First-principles data

Zn2TiO4 (Imma, No. 74) by GGA-PBE → net magnetic moment μ 0.00 μB/atom
KRuO2(OH) (I41/amd, No. 141) by r²SCAN → volumetric mass density 4.21 g/cm3, cohesive energy of the solid 4.07 eV atom⁻¹